First-principles data

PtCo3 (space group I4/mmm) by DFT (PBEsol) => energy of formation -0.04 eV per atom
Al3ZnSc2 (space group P6_3/mmc) by r2SCAN meta-GGA => energy of formation -0.51 eV per atom
Ba2GeTe4 (space group P21/m) by GAM => energy of formation -0.88 eV per atom
Zn2MgP2 (space group P-3m1) by DFT (PBEsol) => energy of formation -0.38 eV per atom